Calculated properties

compound; case; theory; remark; infrared intensity per cell for polarization perpendicular to the surface [km/mol]
Si(001)-(2×1) surface terminated with hydrogen except at the reaction site; "band of the scissor of GeH2 bonded to two Si (one mode per cell) at the reacting site before the step Cl* + H* → HCl(g) (with one atom from each of two neighbouring top atoms that aren't dimerised (GeH-Cl and GeH-H); each site atom also has an outer H), 2.4 nm² surface cell"; r2SCAN+rVV10; "not checked against measurements; this method's intensities are noisy on Si and Ge, and weak ones by twofold or more"; 13